According to r2SCAN meta-GGA, the S-vacancy pair (S_{N}–V_{Al}) in wurtzite AlN in P6₃mc (M_tot = 1 μ_B at q = -1, M_tot = 0 μ_B at q = -2) (remark: such barriers missed their lab check, and real ones can be far lower) has a height of the crossing point above the initial-state minimum in the configuration coordinate diagram, electron capture at q = -1 of 1.52 eV, a non-radiative electron-capture barrier by Marcus theory, starting from charge state -1 of 2.03 eV and a hole capture barrier from Marcus theory (initial charge state -2) of 0.66 eV.

According to one-shot HSE06 on r²SCAN+rVV10 orbitals and geometries, a free-standing (011) film of 8 cation layers cut from polar orthorhombic (Pca21) ZrO2 (polar axis c, with 4 H2O taken up on each face per 38 Å² cell) (remark: not checked against measurements; the bare film is only metastable; some molecules are loosely bound and turn easily; sensitive to the arrangement of H) has a ΔIP vs. bare film (bulk VBM reference, mean of both surfaces) of 0.09 eV.

At the RPBE//r²SCAN+rVV10 level, the reaction Hf* + 4 Cl* + 2 CNCH3(g) → Hf vacancy + HfCl4(CNCH3)2(g) at a top Hf atom (originally bonded to 4 O and 3 Cl) on chlorine-terminated m-HfO₂(-111) with a Cl surface density of 9.2 nm⁻² (1.31 nm² slab cell) (remark: not checked against measurements; includes the strain of a crowded layer; may include a rearrangement of the surface) shows a ΔE_rxn per atom removed (overall reaction) of -3.34 eV.

According to PBEsol on HSE06 geometries, Ge at the La position in hexagonal La₂O₃ in P-3m1 (charge -2, spin 1/2, about C1 symmetry, nucleus: La with 7 O at 2.34 to 2.88 Å and 1 Ge at 3.25 Å, 3.25 Å from the atom with the most spin) (remark: this charge is never the stable one; the isotropic part lacks core polarization) has an isotropic part of the ¹³⁹La hyperfine tensor of -5.65 MHz and an axial component T of the ¹³⁹La A-tensor (A∥ = a_iso + 2T) of 1.01 MHz.

At the ωB97X-D3(BJ) level, the product complex of the gas-phase protolysis TaCp(CO)4 + HCl → TaCl(CO)4 + CpH (singlet state) shows a molar entropy at 298 K and 1 bar referenced to the isolated reactants of -145.8 J/(mol K) and a Hirshfeld group charge Q of the atoms originating from the first reactant of 0.26 e.

At the DFT (PBEsol) level, In1 Sb1 in F-43m (pure shear stress on the (111) plane in the [11-2] direction) (remark: not checked against measurements) shows an engineering shear strain γ at the ideal shear strength of 24.5 %.

At the optB88-vdW//rev-vdW-DF2 level, the reaction MoHCp(CO)3* → MoH(CO)3* + (Cp)* on Mo(110) precovered with 11.4 O per nm² (slab cell with a surface area of 1.75 nm²) (remark: the same calculation in rev-vdW-DF2 missed its lab check on clean surfaces' barriers; a bond is so stretched that an adsorbate may be little more than its pieces; it may split as it lands; the layer has a lower arrangement that the search missed; the barrier may be far too high, as the path may not begin at the reactant's lowest pose; the layer rearranges into a higher form than its reference, and a lower one may exist; DFT didn't follow the whole path) shows an activation energy (E_a) relative to the adsorbed reactant state of 4.08 eV.

At the RPBE//r²SCAN+rVV10 level, the reaction F* + H* → HF(g) (recombinative desorption) at two neighbouring top atoms (C-F and C-H) on otherwise H-passivated 4H-SiC (000-1) surface (A_cell = 0.98 nm²) (remark: r2SCAN+rVV10 missed its lab check on barriers; a spin crossing wasn't calculated) shows an E_a of 2.71 eV, a back-reaction barrier from the surface-bound products of 0.46 eV and an overall barrier height including desorption, max(E_j − E_i) over all states i and later states j of 2.71 eV.